vdW-DF-cx gives TaYCdSrO6 (space group F-43m) a hole mass (harmonic mean over directions) of 0.616 m_e. HSE12s predicts that Ga2AlTi6N3 (space group C2/m) (C2/m-type order, 33% pairs of dissimilar atoms) has a calculated band gap of 0.00 eV. PET-OMat-S (machine-learned potential) predicts that La5BaS8 (space group I-4) has a bulk modulus of 65 GPa. MACE-MPA-0 (machine-learned potential) predicts that Cu2Fe5Cr (space group I4/mmm) has a lowest optical phonon at the zone centre (negative if imaginary) of 101.7 cm⁻¹. HSE06 gives scheelite-type barium tungstate (biaxial ε∥ = -1%, (100) plane) a calculated smallest direct gap of 6.351 eV, an energy relative to the unstrained cell of 1.050 meV/atom and a mean in-plane stress, positive in tension of -0.797 GPa. TASK gives PtZrSi (space group P6_3mc) a density of states within about 0.2 eV of the Fermi level of 0.202 states/eV per atom. LDA predicts that C2H6Zn (space group P2_1/c) has a lowest optical phonon at the zone centre (negative if imaginary) of 31.14 cm⁻¹. HSE06 predicts that Ga2Ti6Se (space group Fm-3m) has a volume of 17.6 Å³/atom. HSE06 predicts that Zr3Ba4S10 (space group I4/mmm) (+3% [110] uniaxial strain) has a calculated band gap of 1.16 eV. PBEsol gives Pd5MnAs (space group P4/mmm) (120° spin spiral) (remark: doubtful) an energy relative to the parallel start of 88.82 meV per Mn atom. SevenNet-l3i5 (machine-learned potential) predicts that Bi4AgNi (space group P4/mmm) has an elastic constant C11 of 63.08 GPa, an elastic constant C12 of 55.05 GPa, an elastic constant C13 of 40.01 GPa, an elastic constant C33 of 57.92 GPa and an elastic constant C44 of -1.71 GPa. HLE17 predicts that cadmium diarsenide (CdAs2) (space group I4_122) (biaxial ε∥ = +0.8%, (100) plane) (remark: doubtful) has a mean electron mass of 0.11 m_e. As measured, unstrained CdAs2 (I4122) has an electron mass of 0.2 m_e. r2SCAN+rVV10 predicts that PbGe2Si5 (space group Pmm2) has a reflectance at 589 nm of 43.27 %, an extinction coefficient at 589 nm of 0.845, a refractive index at 193 nm of 0.875 and an extinction coefficient at 193 nm of 2.659. PBEsol gives In3Co3Pt2 (space group P-62m) a density of states within about 0.2 eV of the Fermi level of 0.895 states/eV per atom, a spin polarisation near the Fermi level of -77.61 % and a largest spin moment on one atom of 1.267 μB. HSE06 gives K4NiPdS4 (space group C2/m) (-3.6% biaxial strain in the (001) plane) a calculated band gap of 2.13 eV. r2SCAN predicts that AuAgK2Cl5F (space group Fmm2) has an energy of formation of -1.35 eV/atom. PBEsol gives V2MnPbK2O8 (space group P-3m1) a volume of 14.0 Å³/atom. r2SCAN predicts that Al2InPSb2 (space group Cm) has a volume of 27.8 Å³/atom. r2SCAN+D3(BJ) predicts that carbon disulphide (CS2) (space group Cmce) has a median energy of the optical transitions of 4.368 eV. HSE06+D3 gives arsenic(III) selenide (As2Se3) (space group C2/m) (+2% [010] uniaxial strain) a calculated band gap of 0.97 eV. In experiments on unstrained As2Se3 (amorphous), the optical gap is 1.76 eV (300 K, liquid quenched). HLE16 predicts that In2Sr3O6 (space group I4/mmm) (+1.5% equibiaxial strain in (001), other strain components zero) has a hole mass (harmonic mean over directions) of 1.550 m_e. PBEsol predicts that Hg2Zn2S3Te (space group P4mm) has a volume of 21.3 Å³/atom. PBEsol gives Ir2CeP2 (space group I4/mmm) a density of states within about 0.2 eV of the Fermi level of 1.002 states/eV per atom. HSE06 gives Au5Mo (space group Cmmm) (at the lattice parameters of MoRh5) a net moment of 0.49 μB/atom. HSE06 predicts that HgPb5Se3Te3 (space group P3m1) has a calculated band gap of 0.85 eV. rSCAN gives InNi6Mn (space group P4/mmm) (remark: doubtful: it includes the strain energy of another functional's geometry) an energy of formation of -0.12 eV/atom. WC gives ordered ZnSe0.2Te0.8 (space group I-4) (remark: doubtful: it includes the strain energy of another functional's geometry) an energy of formation of -0.45 eV/atom. HSE06 predicts that akimotoite (magnesium metasilicate) (biaxial ε∥ = +3%, (11-20) plane) has an onset of strong absorption (10 per μm) of 8.371 eV, a reflectance at 589 nm of 6.214 %, a refractive index at 589 nm of 1.664, an extinction coefficient at 589 nm of 0.000, a refractive index at 193 nm of 1.799 and an extinction coefficient at 193 nm of 0.000. When unstrained MgSiO3 (clinoenstatite) is measured, the refractive index is 1.66 (at 589 nm, single listed index). PBEsol gives Co2Ni3 (space group Immm) a calculated band gap of 0.00 eV. r2SCAN predicts that SrIr2O6 (space group P-31m) has a volume of 14.1 Å³/atom. HSE06 gives Cu2MgCl4 (space group I-42m) a calculated band gap of 3.43 eV. SevenNet-0 (machine-learned potential) gives MoMn3Nb2 (space group R-3m) a lowest optical phonon at the zone centre (negative if imaginary) of 66.65 cm⁻¹.